We ran DFT-HSE06 on a Zn substitutional on La in hexagonal lanthanum oxide (charge 0, spin 1/2, about Cs symmetry, nucleus: La with 7 O at 2.32 to 2.84 Å, 5.28 Å from the atom with the most spin, mean of 2 alike) (remark: a lower, rearranged state exists; the isotropic part lacks core polarization) and found that its principal ¹³⁹La hyperfine value (smallest in size) is 1.30 MHz, its principal ¹³⁹La hyperfine value (middle in size) is 1.31 MHz and its principal ¹³⁹La hyperfine value (largest in size) is 3.75 MHz.